First-principles data

r2SCAN+D3(BJ) predicts that Si substituting for Ga (site 4 of 5) in In3Ga5Se6S2 (space group Pm) (1 in 10) (remark: doubtful) has a net spin moment of the cell of 0.111 μB and a largest spin moment on one atom of 0.018 μB.